Computed values

r2SCAN meta-GGA run on O vacancy with 2 added H atoms near the amorphous Al2O3/bixbyite In2O3(001) interface, 5.2 Å from interface 1 on the amorphous Al2O3 side (remark: one site in one model; a nearby site is lower; a lower state of another sort isn't counted; a lower structure may be missing; the passivant doesn't stay bonded at the defect; includes a wider rearrangement of the stack; not checked against measurements) finished: binding energy (positive if bound) relative to 2 free H atoms (Fermi level at the VBM of bixbyite In2O3) = 9.88 eV, binding energy (positive if bound) relative to 2 free H atoms (Fermi level at mid-gap of bixbyite In2O3) = 8.21 eV
rev-vdW-DF2 run on P_Co defect 0.7 Å beneath the Si-terminated (111) surface of CoSi2 (remark: this method missed its lab check on pure metals; the thin clean slab is slightly more stable with its upper planes slid) finished: formation energy of substitutional P on the Co site relative to PH3(g) − 3/2 H2(g) and ferromagnetic Co(s) = 0.51 eV, ΔE_seg (this site minus the equivalent site at 3.8 Å depth) = -0.77 eV